First-principles data

compound  space group  method  volume [Å³/atom]
NiCoSi₂  P4/mmm  GFN1-xTB (tight binding)  12